{"compound": "β-silicon nitride", "system": "Ir interstitial defect, net magnetization 0 μB (q = -1), 1 μB (q = -2)", "method": "HISS", "remark": "one charge is never the lowest (negative U); such values missed their lab check", "ΔE_rel at q = -1, initial geometry q = -2 [eV]": 1.63, "Huang–Rhys factor for lattice relaxation after the charge-state change -2 → -1, evaluated in charge state -1": 78, "effective harmonic phonon energy of the q = -1 potential energy curve in the -1/-2 configuration coordinate diagram [meV]": 19, "effective harmonic phonon energy of the q = -2 potential energy curve in the -1/-2 configuration coordinate diagram [meV]": 19, "0 K emission peak width (FWHM) for capture of a VBM hole by the -2 charge state [eV]": 0.44}
{"compound": "monoclinic hafnium oxide", "space_group": "P2₁/c, No. 14", "system": "Ta interstitial defect, net magnetization 0 μB (q = +1), 1 μB (q = 0)", "method": "DD-r²SCAN", "remark": "a lower electronic state was found; such values missed their lab check", "ΔE_rel at q = +1, initial geometry q = 0 [eV]": 0.88, "Huang–Rhys factor for lattice relaxation after the charge-state change 0 → +1, evaluated in charge state +1": 32, "effective harmonic phonon energy of the q = +1 potential energy curve in the +1/0 configuration coordinate diagram [meV]": 21, "ΔE_rel at q = 0, initial geometry q = +1 [eV]": 1.35, "Huang–Rhys factor for lattice relaxation after the charge-state change +1 → 0, evaluated in charge state 0": 47, "effective harmonic phonon energy of the q = 0 potential energy curve in the +1/0 configuration coordinate diagram [meV]": 25}
{"compound": "4H-silicon carbide", "space_group": "P6₃mc, No. 186", "system": "Ir interstitial defect, net magnetization 1 μB (q = 0), 0 μB (q = -1)", "method": "HSE06 hybrid DFT", "remark": "such values missed their lab check", "ΔE_rel at q = 0, initial geometry q = -1 [eV]": 0.52, "Huang–Rhys factor for lattice relaxation after the charge-state change -1 → 0, evaluated in charge state 0": 17, "effective harmonic phonon energy of the q = 0 potential energy curve in the 0/-1 configuration coordinate diagram [meV]": 27, "ΔE_rel at q = -1, initial geometry q = 0 [eV]": 0.55, "Huang–Rhys factor for lattice relaxation after the charge-state change 0 → -1, evaluated in charge state -1": 18, "effective harmonic phonon energy of the q = -1 potential energy curve in the 0/-1 configuration coordinate diagram [meV]": 28}
{"compound": "diamond cubic silicon", "space_group": "Fd3̄m, No. 227", "system": "N interstitial defect, total magnetic moment 1 μB for q = 0 and 0 μB for q = -1, metastable configuration at q = 0", "method": "HSE06 hybrid DFT", "remark": "such values missed their lab check", "ΔE_rel at q = 0, initial geometry q = -1 [eV]": 0.14, "Huang–Rhys factor for lattice relaxation after the charge-state change -1 → 0, evaluated in charge state 0": 6.0, "effective harmonic phonon energy of the q = 0 potential energy curve in the 0/-1 configuration coordinate diagram [meV]": 23, "ΔE_rel at q = -1, initial geometry q = 0 [eV]": 0.14, "Huang–Rhys factor for lattice relaxation after the charge-state change 0 → -1, evaluated in charge state -1": 7.5, "effective harmonic phonon energy of the q = -1 potential energy curve in the 0/-1 configuration coordinate diagram [meV]": 19}